{"compound": "α-cristobalite SiO2(101) with 4.9 single silanols per nm²", "system": "band of the wag of CH2 bonded to C and Si (mixed with the rock of CH3 bonded to C; one mode per cell) at the reacting site after the step O-H* + Si(nPr)Cl3 → O-Si(nPr)Cl2* + HCl, 1.6 nm² cell", "method": "r2SCAN+rVV10", "remark": "such values missed their lab check in r2SCAN+rVV10; the product may have lower forms", "harmonic wavenumber [cm-1]": 1223}
{"compound": "otherwise adsorbate-free Si(001)(2×1)", "system": "band of the Si-Cl stretch of Cl bonded to Si (one mode per cell) at the reacting site before the step Cl* + H* → HCl(g) (at the two atoms of one dimer (Si-Cl and Si-H)), cell area 2.4 nm²", "method": "r2SCAN+rVV10", "harmonic wavenumber [cm-1]": 522, "harmonic wavenumber with D in place of H [cm-1]": 534}
{"compound": "monoclinic HfO2", "space_group": "P21/c", "system": "Ti on Hf's site next to interstitial H, charge 0, C1 symmetry, local vibrational mode: the highest of 3, mainly a stretch of O-H", "method": "HSE06 at r2SCAN's lattice", "remark": "rough, as the stretch pulls hard on its neighbours", "harmonic wavenumber [cm-1]": 3418}
{"compound": "Ru(0001), with a quarter layer of O in hcp hollows (2×2)", "system": "gain peak (mostly the C-H stretch of CH3 bonded to N; the highest in wavenumber of 3 such) in the infrared difference spectrum (after less before, reacting groups only, field normal to the surface, 20 cm-1 line width) of the step Hf(NMe2)4 → Hf(NMe2)3* + NMe2*, 1.0 nm² cell", "method": "r2SCAN+rVV10", "remark": "such values missed their lab check in r2SCAN+rVV10; the product may have lower forms", "harmonic wavenumber [cm-1]": 2946}
{"compound": "InGaZnO4 (amorphous, surface OH: 6.9 nm⁻²)", "system": "band of the bend of OH bonded to Ga (mixed with the bend of OH bonded to Ga and Hf; the lower in wavenumber of 2 such; one mode per cell) at the reacting site after the step O-HfCl3* + H2O → O-HfCl2(OH)* + HCl (earlier: HfCl4 binds at O-H and loses Cl as HCl), cell area 1.2 nm²", "method": "r2SCAN+rVV10", "remark": "such values missed their lab check in r2SCAN+rVV10; one small patch, and a learned potential made the glass; other bonds also changed, which the equation doesn't show; the product may have lower forms", "harmonic wavenumber [cm-1]": 852}
{"compound": "(0001)-oriented β-Si3N4 with 6.0 NH2 and 6.0 NH surface species per nm²", "system": "gain peak (mostly the N-H stretch of weakly hydrogen-bonded NH bonded to two Si) in the infrared difference spectrum (after less before, reacting groups only, field normal to the surface, 20 cm-1 line width) of the step N-H* + SiCl4 → N-SiCl3* + HCl, cell area 1.5 nm²", "method": "r2SCAN+rVV10", "remark": "such values missed their lab check in r2SCAN+rVV10; the product may have lower forms", "harmonic wavenumber [cm-1]": 3480}